Computed values

DFT-r2SCAN run on Gd2OSe2(101) surface (space group Pnma, no. 62), outermost layer Se (out of GdSe2), subsurface GdSe (out of GdSe2) and GdSe finished: calculated gap at face = 1.36 eV
r2SCAN+U run on HfVO4(110) surface (space group I41md, no. 109), outermost layer O, subsurface O and HfV finished: calculated gap at face = 0.52 eV
r2SCAN+rVV10 run on KPb2Br5(112) surface (space group I4/mcm, no. 140), outermost layer half a plane of Br, subsurface Br finished: calculated gap at face = 3.16 eV
r2SCAN+rVV10 run on GaSbS3(001) surface (space group Pnma, no. 62), outermost layer S, subsurface Sb finished: calculated gap at face = 1.65 eV
r2SCAN+U run on Ba2NdMoO6(1-11) surface (space group P-1, no. 2), outermost layer O, subsurface O and O (remark: 4f levels left out) finished: calculated gap at face = 0.94 eV
DFT-r2SCAN run on HgBeS2(110) surface (space group I-42d, no. 122), outermost layer S, subsurface HgBe finished: calculated gap at face = 1.89 eV
DFT-r2SCAN run on layered perovskite KLaTiO4(001) surface, outermost layer K, subsurface O finished: calculated gap at face = 2.90 eV
DFT-r2SCAN run on HfO2 (space group Pca21), (210) surface, ending in HfO over HfO and O finished: calculated gap at face = 4.39 eV
DFT-r2SCAN run on Np(P2S6)2(101) surface (space group I41/a, no. 88), outermost layer 2 S, subsurface S and P finished: calculated gap at face = 1.23 eV
DFT-r2SCAN run on ilmenite-type ZnSnO3(10-14) surface, outermost layer O, subsurface 2 O finished: calculated gap at face = 1.67 eV
DFT-r2SCAN run on LaNbO4(001) surface (space group I41/a, no. 88), outermost layer 2 O, subsurface LaNb finished: calculated gap at face = 4.50 eV
r2SCAN+rVV10 run on HgZn3Se4(110) surface (space group Pmn21, no. 31), outermost layer HgSe, subsurface ZnSe finished: calculated gap at face = 1.12 eV
r2SCAN+U run on Ba2YFe3O8(101) surface (space group P4/mmm, no. 123), outermost layer half a plane of O, subsurface O and BaFe finished: calculated gap at face = 1.48 eV
DFT-r2SCAN run on stannite-type Ag2ZnSnS4(001) surface, outermost layer half a plane of Ag, subsurface 2 S finished: calculated gap at face = 0.67 eV
DFT-r2SCAN run on orthorhombic Y2Mo3O12 (space group Pbcn), (100) surface, ending in O over O and MoO finished: calculated gap at face = 4.03 eV
r2SCAN+rVV10 run on MgCdZn2Te4(001) surface (space group I-42m, no. 121), outermost layer half a plane of Zn, subsurface 2 Te finished: calculated gap at face = 1.82 eV
DFT-r2SCAN run on Cs2NaCo(CN)6(001) surface (space group P21/c, no. 14), outermost layer N, subsurface half a plane of Cs and C finished: calculated gap at face = 4.61 eV
DFT-r2SCAN run on MgGaF5 (space group C2221), (001) surface, ending in half a plane of F over F finished: calculated gap at face = 5.29 eV
DFT-r2SCAN run on K4ThMo4O16 (space group I41/a), (101) surface, ending in O (out of KO) over K (out of KMo), Mo (out of KMo), 2 O, O, O, K (out of KO) and 2 O finished: calculated gap at face = 4.01 eV
DFT-r2SCAN run on CsVO2(SeO3) (space group P21, no. 4), (001) slab, outermost layer O, subsurface Se and Cs finished: calculated gap at face = 3.12 eV
r2SCAN+U run on FeTiTaO6(100) surface (space group P42nm, no. 102), outermost layer 3 O, subsurface FeTiTa finished: calculated gap at face = 2.24 eV
DFT-r2SCAN run on SrZn2P2(0001) surface (space group P-3m1, no. 164), outermost layer Zn, subsurface P finished: calculated gap at face = 1.09 eV
DFT-r2SCAN run on Cd3BeS4(102) surface (space group I-42m, no. 121), outermost layer S, subsurface Cd3BeS2 finished: calculated gap at face = 2.15 eV
r2SCAN+rVV10 run on Ba2GeTe2Se2(001) surface (space group P21/m, no. 11), outermost layer Ba, subsurface Te finished: calculated gap at face = 1.11 eV